Stillinger-Weber (force field) run on WMoTe3S, 2D slab finished: mixing enthalpy ΔH_mix with respect to WMoTe4 and WMoS4 in the same 2D structure = 73.53 meV atom⁻¹